According to PBE, the (110) surface of Mg2ZnPd [Fm-3m] (6.9 Å film) has a density of states within about 0.2 eV of the Fermi level of 0.426 states/eV per atom.
At the PBE+D3(BJ) level, a 2D sheet of AsPS6V2 [Cm, #8] (2L) shows a density of states within about 0.2 eV of the Fermi level of 0.519 states/eV per atom, a spin polarisation near the Fermi level of 99.90 % and a largest spin moment on one atom of 1.803 μB.
According to PBEsol, the (100) CoSiV surface [Pnma, #62] (11.8 Å thick) has a density of states within about 0.2 eV of the Fermi level of 0.730 states/eV per atom.
According to optB88-vdW, GeIrPtSi [Pmn2_1, #31] has a density of states within about 0.2 eV of the Fermi level of 0.142 states/eV per atom.
According to PBEsol, the (10-10) BiLi5 surface [R32, #155] (7.6 Å thick) has a density of states within about 0.2 eV of the Fermi level of 0.326 states/eV per atom.
According to rVV10, a 2D sheet of Ge2HSn2 has a density of states within about 0.2 eV of the Fermi level of 0.026 states/eV per atom.
At the AM05 level, the (11-20) surface of sudburyite (PdSb) [P63/mmc] (8.1 Å film) shows a density of states within about 0.2 eV of the Fermi level of 0.481 states/eV per atom.
At the RPBE level, AsGa2N [P3m1, #156] shows a density of states within about 0.2 eV of the Fermi level of 0.134 states/eV per atom.
According to WC, the (100) surface of HfSiTe [P4/nmm] (9.1 Å film) has a density of states within about 0.2 eV of the Fermi level of 0.558 states/eV per atom.
At the PBEsol level, the (100) HfNi2Si2 surface [I4/mmm, #139] (3.8 Å thick) shows a density of states within about 0.2 eV of the Fermi level of 0.573 states/eV per atom.
At the PBEsol level, the (110) surface of NiCuAl2 [P4/mmm] (6.2 Å film) shows a density of states within about 0.2 eV of the Fermi level of 0.413 states/eV per atom.
According to WC, a film with its surfaces parallel to the (11-20) planes of Ga2Y (approximately 13 Å thick, with Pb on the outermost Ga sites) has a density of states within about 0.2 eV of the Fermi level of 0.479 states/eV per atom.